DFT results

1. Al₂O₃(0001) (α phase, clean surface), surface Al atom (bonded to 3 O, and to O of the adsorbate; 0.3 Å above the adsorbate-free surface's top heavy atom) beside intact adsorbed SiMe3(OMe), at a coverage of 0.73/nm²: HSE06 ΔSCF on r²SCAN+rVV10 geometries (remark: its lab check passed, but had no case like this; at best metastable, as a reacted form is lower) core-level Al 2p3/2 binding-energy shift (relative to the substrate's own line) -0.20 eV